First-principles data

| formula | space group | system | method | softest optical mode frequency at q = 0 (negative if unstable) [1/cm] |
|---|---|---|---|---|
| rhombohedral aluminum monoxycarbide | R-3m, #166 | (11-20) plane strained biaxially by +3% | DFT (PBEsol) | 131.5 |
| tetragonal SnGeS$_{4}$ | I-4, #82 | (100) plane strained biaxially by +1.5% | PET-OMAD-S (machine-learned potential) | 72.16 |